Simulation summary

With DFT-PBEsol, we obtain for neutral O in an interstitial position (O_i) in boron subarsenide (B6As) (56-atom supercell) a largest shift of a host atom of 0.418 Å.

Calculations on a neutral O vacancy (3-fold site) in InFeO3 (space group P63/mmc) (30-atom cell) with DFT (LDA) yield a mean outward shift of the defect site's first shell of neighbours of 0.220 Å and a largest shift of a host atom of 0.220 Å.

With optB88-vdW, we obtain for BiSnCu2 (space group #187) (remark: without LO-TO splitting) a top optical phonon of 202 cm-1.

Calculations on Al8C3SiGe2 (space group #8) with DFT-PBE yield a theoretical band gap of 0.00 eV.

Calculations on a Nb atom occupying a Hf lattice site (Nb_Hf) in a sheet of HfSeTe (doped with 25% niobium) with DFT-PBEsol (remark: doubtful) yield a work function of 4.93 eV.

With HSEsol, we obtain for a C atom occupying a N lattice site (C_N) in Ge3N4 (space group #220) (1/16 substitution) a theoretical widest gap near the Fermi level of 2.270 eV, a theoretical gap between filled and empty levels of 2.270 eV, a net spin moment of the cell of 1 μB and a largest spin moment on one atom of 0.408 μB.

Calculations on a neutral P interstitial in Ga2AlNP2 (space group Imm2) (30-atom cell) with DFT (LDA) (remark: doubtful: the moment doesn't fit the electron count, so bands are partly filled on this k-mesh) yield a net spin moment of the cell of 0.652 μB and a largest spin moment on one atom of 0.304 μB.

In experiments on NaCl (Fm-3m), the electron affinity is 0.5 eV. With vdW-DF-cx, we obtain for the (001) face of NaCl (film thickness 14.0 Å) an electron affinity of 1.16 eV.

Calculations on NbK6SbSe8 (space group #146) with DFT (r2SCAN) yield a density of 3.445 g/cm³, a mean distance to the nearest neighbour of 2.772 Å, a lattice constant a of 11.68 Å, a lattice constant c of 13.23 Å, a mean distance from Sb to its 4 nearest neighbours of 2.504 Å and a mean distance from Nb to its 4 nearest neighbours of 2.411 Å.

Calculations on GeSiO4 (space group F222) with DFT (r2SCAN) (remark: doubtful) yield a hole mass (harmonic mean over directions) of 2.422 m_e.

With DFT-PBEsol, we obtain for a neutral C-on-Ge antisite in GeSi5C6 (space group P3m1) (48-atom cell, from the pure elements) a defect formation energy of 2.13 eV.

Calculations on a neutral Nb vacancy (site 1 of 3) in TaNb3N4 (space group Pmm2) (32-atom cell) with DFT-PBEsol yield a mean outward shift of the defect site's first shell of neighbours of 0.105 Å and a largest shift of a host atom of 0.136 Å.